Simulation summary

| Crystal | Symmetry | Case | Theory | ΔE$_{sub}$ [eV] |
|---|---|---|---|---|
| cubic NiCu$_2$ | Fm$\bar{3}$m | aluminum substitutional on nickel (AlNi), 1 in 8 | PET-OMat-S (machine-learned potential) | -0.94 |